hexagonal Co-Ag-Al compound Co₂AgAl (space group P6̄m2, no. 187) by DFT-LDA -> magnetization M 0.42 μB/atom
monoclinic AsAuCoO₄ (space group P2₁/c, no. 14) by PBE+U -> magnetization M 0.00 μB/atom
rhombohedral As₄Ga₃In₂N (space group R3m, no. 160) by PET-MAD-S 1.6 (machine-learned potential) -> Hill-averaged shear modulus G_H 36.99 GPa, E_Hill 94.07 GPa, elastic stiffness constant C11 122.9 GPa, elastic stiffness constant C12 42.28 GPa, elastic stiffness constant C13 35.53 GPa, elastic stiffness constant C33 146.4 GPa
Ga3B3N5P (space group P3m1) by PBE+D3(BJ) (remark: doubtful) -> DOS near E_F (about ±0.4 eV) 0.123 states/eV per atom